Computed values

When Sn4C3Ge (No. 25) is calculated with rev-vdW-DF2, the heat of formation is 0.84 eV atom⁻¹.
When ilmenite-type ZnSnO3 (No. 148) is calculated with DFT-PBE, the heat of formation is -1.53 eV atom⁻¹.
When ordered Hf0.5Ti0.5Cl4 (No. 3) is calculated with DFT (LDA) (remark: doubtful: it includes the strain energy of another functional's geometry), the heat of formation is -1.91 eV atom⁻¹.
When CuAlCl2Br2 (No. 8) is calculated with PBE+D3(BJ), the heat of formation is -1.04 eV atom⁻¹.
When TaWS4 (No. 187) is calculated with rev-vdW-DF2, the heat of formation is -1.13 eV atom⁻¹.
We ran MACE-MPA-0 (machine-learned potential) on Ga3Al2Sb3Bi2 (R3m) and found that its heat of formation is -0.08 eV atom⁻¹.
We ran PBE+U on Ca7Co2VO12 (No. 155) and found that its heat of formation is -2.77 eV atom⁻¹.
When TiCr3O6 (R3) is calculated with DFT-PBE, the heat of formation is -2.19 eV atom⁻¹.